DFT (PBE) run on Sn2SSe [R-3m] finished: density = 5.481 g/cm³, mean distance to the nearest neighbour = 2.958 Å, lattice constant a = 4.213 Å, lattice constant c = 20.60 Å, mean distance from the Sn site to its 6 nearest neighbours = 2.978 Å
MACE-MPA-0 (machine-learned potential) run on GaIn3PSb3 [Pmm2, no. 25], +0.75% isotropic strain within the (001) plane (remark: without LO-TO splitting) finished: top optical phonon = 276 cm-1